DFT results

1. neutral loss of NH$_{2}$ on electron ionization of gaseous SiH(NH$_{2}$)$_{2}$ (products: SiH(NH$_{2}$)⁺ + NH$_{2}$ + 2 e⁻): B2GP-PLYP-D3(BJ)//ωB97X-D3(BJ) (remark: not checked against measurements) thermochemical threshold energy at 0 K 11.14 eV
2. amorphous HfO2 with 6.7 OH per nm², carrying the product of O-H* + RuCp2 → O-Ru(C5H5)* + CpH, H2 adsorbed, surface cell area 1.19 nm²: rev-vdW-DF2//r2SCAN+rVV10 (remark: not checked against measurements; one patch of a glass that a learned potential made; the reference surface relaxed to a lower form) molecular adsorption energy (negative if bound) -0.22 eV
3. the reaction RuO(acac)* → RuO* + acac* on Ru(10-15), acac: acetylacetonate: optB88-vdW//rev-vdW-DF2 (remark: the same calculation in rev-vdW-DF2 missed its lab check) activation barrier from the adsorbed reactant 0.90 eV
4. a-InGaZnO$_{4}$ with OH coverage of 6.9 nm⁻², surface O atom (bonded to H and 2 Zn, and to Ga of the adsorbate; donating an H bond to Cl; 0.8 Å below the adsorbate-free surface's top heavy atom) beside reacted GaCl3 (split into Cl2Ga (on O) and Cl (on Zn)), coverage = 0.86/nm2: r2SCAN+rVV10 (remark: one small patch, and a learned potential made the glass; the surface is metastable, as it has a lower form; other products may be lower) bond length O-H 1.00 Å, shortest bond length O-Zn 2.04 Å, longest bond length O-Zn 2.10 Å, bond length O-Ga (to the adsorbate) 1.90 Å, hydrogen-bond length from H to its acceptor (donated to Cl) 1.94 Å